We ran r²SCAN+D3(BJ) on the P_S defect (site 1 of 4) in Hf₂ZrNbS₈ [No. 164] (on 1 of 24 sublattice sites) and found that its substitution energy is 2.91 eV.
We ran r²SCAN+D3(BJ)-ATM on the Ba_K defect (10-fold site) in K₃PdH₅ [No. 127] (on 1 of 12 sublattice sites) and found that its substitution energy is -0.16 eV.
We ran DFT-HSE06 on a vanadium dopant on a Sc site (3-fold site) in Sc₄InN₃ [No. 194] (on 1 of 24 sublattice sites) (remark: doubtful: it includes the strain energy of another functional's geometry) and found that its substitution energy is 2.02 eV.
When the Al_Sn defect (site 2 of 2) in ordered Sn₀.₂₅Si₀.₇₅ [No. 156] (on 1 of 8 sublattice sites) is calculated with DFT-PBEsol, the substitution energy is -0.06 eV.
When the Ba_Sr defect in Sr₂Pt₃Sn [No. 166] (on 1 of 8 sublattice sites) is calculated with vdW-DF-C09, the substitution energy is 0.30 eV.
When the Cl_S defect (site 3 of 7) in Hf₂Zr₂S₇Te [No. 6] (on 1 of 14 sublattice sites) is calculated with HSE06+D3(BJ) (remark: doubtful: it includes the strain energy of another functional's geometry), the substitution energy is 0.17 eV.
We ran r²SCAN+rVV10 on the Sn_P defect in LaCrP₂O₈ [No. 147] (on 1 of 6 sublattice sites) and found that its substitution energy is 6.56 eV.
We ran DFT-r2SCAN on the Cs_Rb defect in ordered Rb₀.₈K₀.₂F [No. 87] (on 1 of 12 sublattice sites) and found that its substitution energy is 0.12 eV.
We ran DFT-PBEsol on the Ni_Cu defect in NiAs-type SnCu [No. 194] (on 1 of 16 sublattice sites) and found that its substitution energy is -0.57 eV.
When the Sn_In defect in Y₆RuIn₂ [No. 157] (on 1 of 6 sublattice sites) is calculated with DFT-HSE06 (remark: doubtful: the cells may differ in a second way, such as a distortion that only some of them made, so their differences needn't come from the stated change), the substitution energy is -1.09 eV.
When Cd substituting for Bi in Zr6BiSb [Pm-3] (1 in 4) is calculated with DFT-PBEsol, the substitution energy is 0.70 eV.
When the Sb_Si defect (6-fold site) in TaMoSi [No. 189] (on 1 of 9 sublattice sites) is calculated with r²SCAN+SOC (remark: doubtful: it includes the strain energy of another functional's geometry), the substitution energy is 3.24 eV.